Simulation summary

formula; space group; case; method; remark; result
Sr₂Au₃Sn₄Ge; C222, orthorhombic; Ag(Au) (5-fold site), 1 in 9; PET-OMat-S (machine-learned potential); -; substitutional energy 0.58 eV
BaLaTi₂O₅; P4/mmm, tetragonal; Ca(Ba), 1 in 4; HSE06; -; average DOS within approximately ±0.4 eV of the Fermi level 0.264 states/eV per atom
YAu₃Ga₂(100) slab; C2/m, monoclinic; 15.2 Å film; r2SCAN; -; E_surf 1.09 J m-2
Ti₁₂InSn₃; Pmmm, orthorhombic; V(Ti)⁰ (site 3 of 5), 32-atom cell, from the pure elements; LDA; doubtful: it includes the strain energy of another functional's geometry; formation energy 2.19 eV